Simulation summary

We ran r²SCAN+rVV10 on a neutral In atom on Ge's site in Ge(111) surface with H termination (1.25 nm² supercell) and found that its ⟨d(In–host)⟩ for the bonds of In in the top atomic layer is 2.61 Å, its average bond distance ⟨r⟩ to the surrounding host atoms for In in the second atomic plane is 2.59 Å, its avg. In-host bond length (In in atomic layer 3) is 2.58 Å, its ⟨d(In–host)⟩, layer 4 is 2.56 Å, its mean length of the In atom's bonds to the host (in the eighth atomic layer) is 2.55 Å and its average In–host bond length in the top atomic layer with the site's H removed is 2.52 Å.